First-principles data

With DFT (PBEsol), we obtain for Pd6AuSb2 (C2/m) a volume of 16.2 Å³/atom.
With rev-vdW-DF2, we obtain for ZrNI (P4/nmm) a volume of 22.0 Å³/atom.
With DFT (r2SCAN), we obtain for HfTi2Pt2NiAl3 (Amm2) a volume of 15.7 Å³/atom.
With DFT-LDA, we obtain for Y2Cu3Al2 (C2/m) a volume of 17.1 Å³/atom.
With DFT (PBEsol), we obtain for BaSr (P-3m1) a volume of 54.9 Å³/atom.
With N12, we obtain for Ga4AlAsSb4 (Cm) a volume of 27.4 Å³/atom.
Calculations on K2AgAuS2 (C2/m) with PET-OMat-S+D3(BJ) (machine-learned potential) yield a volume of 25.9 Å³/atom.
With DFT (PBEsol), we obtain for Sn3Si3C2 (Pmm2) a volume of 19.2 Å³/atom.